Simulation summary

| Formula | Space group | Method | Magnetic moment [μB/atom] |
|---|---|---|---|
| Pt4MnLa2Sb3 | P-4m2 | DFT-r2SCAN | 0.00 |
| GaAuV | P21/m | DFT-r2SCAN | 0.00 |
| IrNi2Cr | I-4m2 | DFT-r2SCAN | 0.00 |
| FeLiSiO4 | Pc | r2SCAN+U | 0.00 |
| NiMnSb2 | P-3m1 | DFT-r2SCAN | 0.00 |
| CoSc2 | I4/mcm | DFT-r2SCAN | 0.00 |
| Co2Mg2La3 | C2/m | DFT-r2SCAN | 0.00 |
| RuAg3Cl8 | R-3m | r2SCAN+rVV10 | 0.00 |